First-principles data

| Formula | System | Theory | Remark | Result |
|---|---|---|---|---|
| hydroxylated (101) surface of α-cristobalite SiO₂, 4.9 OH nm⁻², all single silanols | reaction O-SiMe2(NMe2)* + H2O → O-SiMe(NMe2)(OH)* + CH4 (co-reactant's ligand exchange; following O-H* + SiMe2(NMe2)2 → O-SiMe2(NMe2)* + HNMe2; the grafted Si is bonded to one O of the surface), 1.63 nm² cell | transition-state theory on rev-vdW-DF2//r²SCAN+rVV10 | r2SCAN+rVV10 missed its lab check on barriers; a higher saddle may lie on the way | log10 of the rate constant in s⁻¹ from the adsorbed state at 300 °C -6.7; log10 of the rate constant in s⁻¹ from the adsorbed state at 400 °C -3.8 |
| gas-phase elimination of an atomic oxygen anion from RhO₃⁻ to leave RhO₂ | - | ωB97M-V//ωB97X-D3(BJ) | not checked against measurements; the double hybrid and the other functionals disagree | D(0 K) 5.17 eV |